Bi3CuSn2 (Imm2) by r2SCAN+rVV10 -> crystal density 7.50 g/cc, E_compound − E_competing phases 172 meV per atom, cohesive energy per atom 2.95 eV per atom, density of states at the Fermi level 0.16 per eV per atom
BeGa2GeN4 (Pmn2_1) by r2SCAN -> crystal density 5.60 g/cc, E_compound − E_competing phases 19 meV per atom, cohesive energy per atom 4.75 eV per atom